First-principles data

Task: estimate the DFT-r2SCAN result for an ordered alloy with C on 1 of 8 In sites in InP (F-43m) (neutral In7CP8 cell of symmetry R3m, in tension along [111], other stresses relaxed) (remark: the cell distorts with no load, and only one orientation of that was followed).
Answer: magnetic moment (per 16-atom cell, at 0% tensile strain) 0.63 μB, magnetic moment (per 16-atom cell, at 1% tensile strain) 0.71 μB, magnetic moment (per 16-atom cell, at 2.5% tensile strain) 0.74 μB, magnetic moment (per 16-atom cell, at 5% tensile strain) 0.77 μB, magnetic moment (per 16-atom cell, at 7.5% tensile strain) 0.79 μB and magnetic moment (per 16-atom cell, at 10% tensile strain) 0.83 μB